First-principles data

When CO2* dissociation to CO* + O* on O/Mo(110) with an initial coverage of 10.7 O atoms/nm² (A = 1.12 nm²) is calculated with harmonic transition-state theory on rev-vdW-DF2 (remark: this method missed its lab check on clean surfaces' barriers; the layer has a lower arrangement that the search missed; any barrier to entering the layer is left out), the log10 of the reaction probability per collision from the gas (300 °C, if the layer doesn't block it) is -0.9.
When the reaction Ru(EtCp)2* → Ru(EtCp)* + (EtCp)* on Ru(0001) precovered with 10.1 H per nm² (A = 1.59 nm²) is calculated with harmonic transition-state theory on optB88-vdW//rev-vdW-DF2 (remark: the same calculation in rev-vdW-DF2 missed its lab check on clean surfaces' barriers; the search may have missed a lower arrangement of the layer; any barrier to entering the layer is left out; DFT didn't follow the whole path; may be too fast, as any rise to the separated fragments isn't counted), the log10 of the reaction probability per collision from the gas (300 °C, if the layer doesn't block it) is -6.1.
We ran harmonic transition-state theory on RPBE//rev-vdW-DF2 on the reaction Rh(acac)3* → Rh(acac)2* + acac* on Rh(111) precovered with 7.6 H per nm² (1.57 nm² cell, acac: acetylacetonate) (remark: any barrier to entering the layer is left out; no saddle, and the path may rise further; may be too fast, as any rise to the separated fragments isn't counted) and found that its log10 of the reaction probability per collision from the gas (300 °C, if the layer doesn't block it) is -36.4.